Computed values

HSE06 predicts that the complex formed by a beryllium-on-silicon substitution and a vanadium-on-silicon substitution in 4H-carborundum (4H polytype, charge 0, spin 1/2, on the hexagonal site of Si and the quasi-cubic site of Si, about C1 symmetry, nucleus: C with 4 Si at 1.89 to 1.90 Å, 2.97 Å from the atom with the most spin) has an isotropic HFCC for ¹³C of 12.1 MHz, a b(¹³C) (where A∥ = a + 2b) of 7.21 MHz, a Voronoi spin population of the atom of 0.063 electrons, an atomic s spin population ρs (PAW sphere) of 0.003 electrons and a local p-channel spin population (PAW-sphere projection) of 0.039 electrons.
r²SCAN on HSE06 geometries predicts that the beryllium–beryllium complex (BeC–BeC) in carbon (C) in Fd3̄m (charge 0, spin 1, about C3v symmetry, nucleus: C with 4 C at 1.54 Å, 2.45 Å from the atom with the most spin, mean of 6 alike) (remark: in a test radical the isotropic part was over 25% off the all-electron value) has an isotropic HFCC for ¹³C of 7.34 MHz and a b(¹³C) (where A∥ = a + 2b) of 2.07 MHz.